Computed values

Crystal; Case; Functional; Remark; Distance from Pb to its nearest atom [Å]
interstitial Pb solute atom in hydrogen-containing amorphous silicon nitride (SiN:H, 20% H); charge 0, mean over cells' lowest sites; r2SCAN; "this method missed its lab check; the glass is a bond-switching model; the guest binds to a flaw of the glass in some cells"; 2.21